Calculated properties

monoclinic CsAgAsCl6 in C2, no. 5 by WC -> calculated energy band gap 0.0 eV
tetragonal LiBaScAs2 in I-4m2, no. 119 by r2SCAN0 -> calculated energy band gap 2.1 eV
orthorhombic In3GaN2As2 in Cmm2, no. 35 by LDA -> calculated energy band gap 0.0 eV
orthorhombic CsPH2 in Imm2, no. 44 by GW (G0W0 from r2SCAN) -> calculated energy band gap 4.1 eV